Simulation summary

According to r2SCAN, SrCu3Ga2 (Cmmm) has a B_0 of 85 GPa.

According to r²SCAN+rVV10, Cd3BeS4 (I-42m) has a mean atomic volume of 21.8 Å³/atom.

According to r2SCAN, ThNi2Al (P63/mmc) has a mean atomic volume of 17.4 Å³/atom.

At the r2SCAN level, Hf7TiO16(001) (P1) shows a γ_surf of 1.51 J m⁻².